formula & theory & volume [A^3/atom] \\
\hline
ThCr2Si2-type SrCo2Si2 & r2SCAN & 17 \\